LuBi(BO$_{3}$)$_{2}$ (R$\bar{3}$, #148), N at the O position (N$_{\mathrm{O}}$)
functional: DFT-HSE06
(0/+1) donor level above the valence band: 0.66 eV
donor ionization energy (0/+1): 4.59 eV
acceptor ionization energy (-1/0): 1.60 eV
(-1/0) acceptor level below the conduction band: 3.65 eV

ceria (CeO$_{2}$) (Fm$\bar{3}$m, #225), W interstitial defect (W$_{\mathrm{i}}$)
functional: DD-RSH-CAM
(+2/+3) triple donor level above the valence band: 2.63 eV
(+2/+3) triple donor level below the conduction band: 2.32 eV

C-type yttrium oxide, Ca–H complex (Ca$_{\mathrm{Y}}$–H$_{\mathrm{i}}$)
functional: DFT-r2SCAN
(-2/0) transition level above the valence band: 3.04 eV

Bi$_{3}$ScO$_{6}$ (R$\bar{3}$, #148), Bi antisite on the Sc site (Bi$_{\mathrm{Sc}}$), at (0, 0, 0), Wyckoff 3a
functional: DFT-HSE06
remark: further charges may be stable
(0/+2) transition level above the valence band: 1.26 eV
(0/+2) transition level below the conduction band: 2.21 eV